Calculated properties

Q: What does ωB97M-V//r2SCAN+rVV10 give for the reaction Si-H* + HfCl4 → Si-HfCl3* + HCl (ligand exchange on a hydrogen-ended surface) on Si(110):H with one H bonded to each outermost Si (1.25 nm² cell) (remark: not checked against measurements)?
A: The adsorption energy before reaction (negative if bound) is -0.46 eV, the reaction energy (from the separated reactants to the separated products) is 1.58 eV, the reaction energy (from the separated reactants to the adsorbed products, before desorption) is 1.37 eV and the desorption energy of the gaseous product is 0.21 eV.

Q: What does RPBE//r2SCAN+rVV10 give for the etch step (*O)2Si(OH)2 + HCl(g) → (*O)SiCl(OH)2 + *OH (HCl breaking the Si-O back bond) on a-SiO2 with 4.1 OH/nm² (at a site where one Si atom starts bonded to O at 1.60, O at 1.63, O at 1.64, O at 1.64 Å, 1.45 nm² cell) (remark: not checked against measurements; one patch of a glass that a learned potential made; one site of one small amorphous model; the surface is metastable, as it has a lower form)?
A: The adsorption energy before reaction (negative if bound) is 0.14 eV, the reaction energy (from the separated reactants to the product) is -0.02 eV and the reaction energy (from the separated reactants to the product, at the best site found) is 0.40 eV.